formula	space group	system	method	energy of formation [eV]
HfTa5N10	Amm2	neutral N vacancy, N-rich	r2SCAN	-2.73
monoclinic Cs2 Sn1 Te3	#12	neutral tellurium-site vacancy, under tellurium-rich conditions	HSE06+D3	0.85